Simulation summary

1. GaRhO3 (space group R3c): DD-r2SCANH with spin-orbit coupling excess of the least direct gap over the band gap by DD-r2SCANH 0.05 eV
2. YIr2 (space group P63/mmc): r2SCAN meta-GGA lowest optical vibration at Γ 73 cm⁻¹, highest vibration at Γ, without the longitudinal shift 217 cm⁻¹